First-principles data

When CdGa<sub>4</sub>As<sub>4</sub>Te in R3m is calculated with PET-OMat-S+D3(BJ) (machine-learned potential), the G<sub>VRH</sub> is 28.20 GPa, the VRH Young's modulus is 72.82 GPa, the elastic stiffness c11 is 100.9 GPa, the elastic stiffness c12 is 35.65 GPa, the elastic stiffness c13 is 32.25 GPa and the elastic stiffness c33 is 122.0 GPa.